DFT results

crystal & case & method & remark & ¹¹⁹Sn isotropic hyperfine parameter [MHz] & ¹¹⁹Sn dipolar hyperfine coupling T (A∥ = a$_{iso}$ + 2T) [MHz] \\
\hline
tetragonal rutile tin(IV) oxide & Au$_\text{Sn}$ defect, charge 0, spin 1/2, about C2h symmetry, nucleus: Sn with 6 O at 2.05 to 2.09 Å, 3.71 Å from the atom with the most spin, mean of 4 alike & r²SCAN on HSE06 geometries & the isotropic part lacks core polarization & -18.4 & -1.20 \\